Simulation summary

r²SCAN+rVV10 on rescaled r²SCAN geometries run on dinickel silicide (space group Pnma), Br bound to the Si vacancy (remark: not checked against measurements; the whole cell distorts with the interstitial, so it may depend much on the cell's size; the small cell strains the interstitial, raising its energy) finished: log₁₀(N_vac/N_host) for a trapped Br fraction of 0.5 at T = 100 °C = -71.9, log₁₀(N_vac/N_host) for a trapped Br fraction of 0.5 at T = 400 °C = -39.9, log₁₀(N_vac/N_host) for a trapped Br fraction of 0.5 at T = 800 °C = -25.0
PBEsol on rescaled r²SCAN geometries run on TaC (space group Fm-3m), Br trapped at a vacancy of Ta (remark: not checked against measurements; the small cell strains the interstitial, raising its energy) finished: log₁₀(N_vac/N_host) for a trapped Br fraction of 0.5 at T = 100 °C = -79.7, log₁₀(N_vac/N_host) for a trapped Br fraction of 0.5 at T = 400 °C = -44.5, log₁₀(N_vac/N_host) for a trapped Br fraction of 0.5 at T = 800 °C = -28.2